Within r2SCAN+rVV10, CsLaS2 (P63/mmc) is found to have a total magnetic moment per atom of 0.00 μB/atom. trigonal thallous tungstate (Tl$_2$WO$_4$) (P-3m1) was studied in r²SCAN, where its total magnetic moment per atom equals 0.00 μB/atom. Within r2SCAN+rVV10, Ir3TeIBr6 (R3m) is found to have a total magnetic moment per atom of 0.00 μB/atom. hexagonal YPd$_2$Al (P6$_3$/mmc) was studied in r²SCAN, where its total magnetic moment per atom equals 0.00 μB/atom. SrTc2As2 (I4/mmm) was studied in r2SCAN+rVV10 (remark: the magnetic order is undecided), where its total magnetic moment per atom equals 0.35 μB/atom. tetragonal Ca$_2$Rh$_3$ZnP$_4$ (P-4m2) was studied in r²SCAN, where its total magnetic moment per atom equals 0.00 μB/atom. hexagonal RbCoF$_4$ (P-62m) was studied in r2SCAN+U, where its total magnetic moment per atom equals 0.00 μB/atom. hexagonal InVCl$_3$ (P6$_3$/mmc) was studied in r2SCAN+rVV10, where its total magnetic moment per atom equals 0.00 μB/atom. Within r2SCAN+D4, PH5Cl4 (Cc) is found to have a total magnetic moment per atom of 0.00 μB/atom. Within PBE+U, rhombohedral manganese fluosilicate (MnSiF$_6$) (R-3) is found to have a total magnetic moment per atom of 0.00 μB/atom. tetragonal CeAsS (P4/nmm) was studied in GGA-PBE, where its total magnetic moment per atom equals 0.23 μB/atom. Within r²SCAN, triclinic Rb$_2$PdCr$_9$S$_{16}$ (P1) is found to have a total magnetic moment per atom of 0.50 μB/atom.